At the DFT (PBE) level, orthorhombic ZrTaGe₂ (zirconium tantalum germanide) (Pmmm) (at the lattice parameters of ZrTaSi₂) shows a mean distance to the nearest neighbour of 2.669 Å and a mean distance from the Ge site to its 4 nearest neighbours of 2.669 Å. At the DFT (PBEsol) level, tetragonal Ga₂TeS (P4/mmm) (at 1 GPa) shows a lattice constant a of 3.896 Å, a lattice constant c of 5.497 Å, a density of 5.952 g/cm³ and a mean distance to the nearest neighbour of 2.749 Å.